Cl3GaS4Te2 in P-1 was studied in r2SCAN+D4, where its magnetic moment equals 0.00 μB/atom.
B4FeMn2Mo in Pm was studied in r2SCAN, where its magnetic moment equals 0.92 μB/atom.
Within r2SCAN, BaCO2F2 in C2/m is found to have a magnetic moment of 0.00 μB/atom.
Within r2SCAN, UTa4C5 in R-3m (remark: the magnetic order is undecided) is found to have a largest atomic moment of 0.99 μB, a magnetisation of 0.00 T, a size of the spin polarisation at Fermi level of 0.0 % and a lead of parallel spins over the best other order of -2 meV per magnetic atom.
Within r2SCAN+rVV10, N5ScTi3 in Cm is found to have a formation energy of -1.80 eV/atom.
Experiment gives Mg2Sb2Sr (P-3m1) a density of 4.2 g/cm³ (Al2CaSi2 type, X-ray density). Within r2SCAN, Mg2Sb2Sr in P-3m1 is found to have a density of 4.15 g/cm³ and a cohesive energy of 3.00 eV/atom.
LuO6Pb2Ta in C2/c was studied in r2SCAN, where its density equals 10.16 g/cm³, its energy above competing phases equals 21 meV/atom and its cohesive energy equals 6.09 eV/atom.
AgKSe in P63/mmc was studied in r2SCAN, where its magnetic moment equals 0.00 μB/atom.
Within r2SCAN, CuGaIn4Ni2 in R-3m (without spin polarization) is found to have a formation energy of -0.18 eV/atom.
Within r2SCAN+U, La2Ga2VO7Br in P4bm is found to have a volume of 15.4 Å³/atom.
Within r2SCAN, COsZr3 in P4/mmm is found to have a volume of 17.1 Å³/atom.
Within r2SCAN+U, Ca3Fe4O9 in C2/m is found to have a volume of 11.3 Å³/atom.
LiMn2NPd in P4/mmm was studied in r2SCAN, where its largest atomic moment equals 3.20 μB, its magnetisation equals 0.00 T, its size of the spin polarisation at Fermi level equals 0.0 % and its lead of parallel spins over the best other order equals -184 meV per magnetic atom.
LaMnTl in P4/nmm was studied in r2SCAN, where its largest atomic moment equals 4.27 μB, its magnetisation equals 0.00 T, its size of the spin polarisation at Fermi level equals 0.0 % and its lead of parallel spins over the best other order equals -135 meV per magnetic atom.
As measured, RhBi2 (P21/c) has a density of 11.86 g/cm³ (α, pycnometric). Within PBE, RhBi2 in P21/c is found to have a density of 11.36 g/cm³, an energy above competing phases of -38 meV/atom, a cohesive energy of 3.78 eV/atom and a states at Fermi level of 0.233 per eV per atom.
LiCu2Ga in P63/mmc was studied in r2SCAN, where its density equals 6.44 g/cm³, its energy above competing phases equals 46 meV/atom, its cohesive energy equals 3.20 eV/atom and its states at Fermi level equals 0.30 per eV per atom.